Q: What does PBE+U give for La2YCu3O6 [C2/m]?
A: The volume per atom is 17.6 Å³ per atom.

Q: What does DFT-LDA give for AlTaO4 [P21] (remark: doubtful: it includes the strain energy of another functional's geometry)?
A: The formation enthalpy is -3.36 eV atom⁻¹.

Task: estimate the rev-vdW-DF2 result for FeSe [Cmme].
Answer: electronic DOS in a window of about ±0.4 eV centered on the Fermi energy 0.663 states/eV per atom and max. atomic spin moment ms 1.366 μB

Q: What does r²SCAN give for ordered CsSn0.5Ge0.5Cl3 [Pm]?
A: The formation enthalpy is -1.58 eV atom⁻¹.